crystal & space group & case & method & remark & result \\
\hline
amorphous Ti60Si15O25 & - & melt-quenched & r2SCAN on PBEsol geometries & a learned potential made the glass & approximate Ti share of the PDOS at EF 96 %; approximate Si share of the PDOS at EF 2 %; approximate O share of the PDOS at EF 3 % \\
ruthenium (0001) bearing a complete H adlayer in the fcc positions & - & C atom (in C16H40N4Ta, which has no bond to the surface; bonded to 3 H and C; one of 9 alike) of reacted Ta(NtBu)(NEt2)3 (turned into C16H40N4Ta (with H from the slab, with no bond to the surface)), coverage = 0.63/nm2 & r2SCAN on r2SCAN+rVV10 geometries & other products may be lower; the hole is probably overscreened in this small cell & Bader charge on C in the core-hole state, including the charge of the hole -1.15 e; adsorbate Bader electron gain in the core-hole state (overstates charge transfer) 0.25 \\
InGaZnO₄ (amorphous, quench rate = 3 K/ps) & - & In atom (neighbours O at 2.12, 2.17, 2.20, 2.22, 2.23 and 2.29 Å; nearest metal Ga at 3.03 Å; 4.52 Å from the defect) at an O vacancy with one H 2.8 Å away (charge 0; as H on metal; the missing O was bonded to 1 Ga and 3 Zn; the metals nearest to the vacant site are Zn at 1.9 Å, In at 2.2 Å, Zn at 2.6 Å, Zn at 2.7 Å and Zn at 3.1 Å) & r²SCAN & not checked against measurements; a learned potential made the glass; it may ionize in a larger cell; this method's Ga and In couplings were 30 to 70% too small in two measured radicals; the isotropic part lacks core polarization; this form is never the stable one in HSE06 & ¹¹⁵In Fermi contact hyperfine coupling 128 MHz; A_min(¹¹⁵In) (hyperfine principal value of smallest magnitude) 127 MHz; second-strongest principal hyperfine coupling to the indium-115 nucleus 128 MHz; A_max(¹¹⁵In) (hyperfine principal value of largest magnitude) 129 MHz \\
rutile TiO2 with 2 Al for Ti and 1 Mo for Ti in 16 formula units & - & lowest arrangement found, stress-free, space group Cm, the ideal rutile cell's axes a ≤ b & r2SCAN+rVV10 & this method missed its lab check; functionals disagree on whether it's polar; the cell is polar, so this may be a frozen ferroelectric's response; undoped rutile TiO2 comes out much too soft & soft-mode frequency ωs in the a direction 49 cm⁻¹; ω_soft (E ∥ b) 49 cm⁻¹; soft-mode wavenumber along c 83 cm⁻¹; fractional soft-mode contribution to ε_ion along a 0.15; fractional soft-mode contribution to ε_ion along b 0.15; soft-mode dielectric strength normalised to the sum over all polar phonons (E ∥ c) 0.18 \\
In₂O₃ (amorphous) & - & In atom (bonded to 6 O; 3.49 Å from the defect) at an O vacancy holding two H (charge 0; as two H on metals; the missing O was bonded to 3 In; nearest metals In at 2.2 Å, In at 2.3 Å, In at 2.4 Å, In at 3.2 Å and In at 3.2 Å) & r²SCAN & such values missed their lab check, which had only other elements; a learned potential made the glass & ¹¹⁵In NQCC (C_Q) 91 MHz; quadrupolar asymmetry parameter ηQ 0.74 \\
fluorine substituting for oxygen in amorphous indium gallium zinc oxide (In:Ga:Zn = 1:4:1) & - & site: O, original bonds: O–Ga 1.82 Å, O–Ga 1.83 Å, O–Zn 2.02 Å & HISS & a learned potential made the glass; not checked against measurements; one site in one model; one of its charges may have a lower form; the ion has left its site, so it's more like an interstitial near a neutral vacancy; it settled at another place or with other bonds; includes a lasting rearrangement of the glass & (+1/-1) thermodynamic transition level below the conduction band edge -0.23 eV \\
the aqueous reaction H2O + Si(OH)2(CF3)(OSiH3) → SiH3(OH) + Si(OH)3(CF3) & - & undissociated molecules at 1 mol/L in pure water, no explicit solvent & ωB97M-V/SMD//B3LYP-D4 & checked against only a few measurements & free-energy change ΔG from reactants to products at 25 °C 2.9 kJ mol⁻¹; ΔE_rxn (electronic) 18.4 kJ mol⁻¹ \\
anatase TiO2 & I41/amd & Fe on Ti's site, net spin 4 μB at charge +2 and 3 μB at charge +1 & DD-r2SCAN & the same atoms are lower as another defect; the spin is unsure; such values missed their lab check & reorganisation energy λ for q = +2, starting at the q = +1 equilibrium geometry 1.00 eV; Huang–Rhys factor for lattice relaxation after the charge-state change +1 → +2, evaluated in charge state +2 22; effective vibrational quantum ħΩ at charge +2 along the generalized coordinate Q between charge states +2 and +1 38 meV; reorganisation energy λ for q = +1, starting at the q = +2 equilibrium geometry 1.23 eV; Huang–Rhys factor for lattice relaxation after the charge-state change +2 → +1, evaluated in charge state +1 24; effective vibrational quantum ħΩ at charge +1 along the generalized coordinate Q between charge states +2 and +1 45 meV \\
HfSi2 & Cmcm & free-standing 0.58 nm diameter [100] nanowire, 6 atoms per repeat, as Hf2Si4 & RPBE on rescaled r2SCAN geometries & - & largest local magnetic moment on any atom 0.13 μB; minimum local magnetic moment (negative if antiparallel to the largest) 0.01 μB; sum of local magnetic moments per 6-atom cell 0.39 μB \\
HfO2 & Pca21 & Al on Hf's site next to a vacancy of O, charge +2, spin 1/2, on the O site with 4 Hf at a mean 2.18 Å, about C1 symmetry, nucleus: Al with 6 O at 1.92 to 1.96 Å, part of the defect, 1.93 Å from the atom with the most spin & r2SCAN on HSE06 geometries & the electron may be partly the host's own & ²⁷Al CQ 2.72 MHz; site spin magnetisation (Voronoi-cell integration) -0.009 electrons \\
zincblende InP & - & As(In) center, charge +1, spin 1/2, about Td symmetry, nucleus: In with 4 P at 2.55 to 2.56 Å, 4.93 Å from the atom with the most spin, mean of 6 alike & r2SCAN on HSE06 geometries & the isotropic part lacks core polarization; in a test radical the isotropic part was over 25% off the all-electron value & indium-115 isotropic HFC constant 4.29 MHz; anisotropic ¹¹⁵In hyperfine interaction constant b (A∥ = a + 2b) 0.12 MHz \\
beta-Si3N4 & P63/m & Hg on Si's site, charge -3, spin 1/2, about Cs symmetry, nucleus: N with 2 Si at 1.64 Å and 1 Hg at 2.42 Å, 2.42 Å from the atom with the most spin, mean of 2 alike & DD-PBE0 on HSE06 geometries & this charge is never the stable one & isotropic part of the nitrogen-14 hyperfine tensor 4.61 MHz; dipolar hyperfine coupling T of ¹⁴N (A∥ = A_iso + 2T) 1.90 MHz; ¹⁴N nuclear quadrupole coupling constant -1.66 MHz; site spin magnetisation (Voronoi-cell integration) 0.035 electrons \\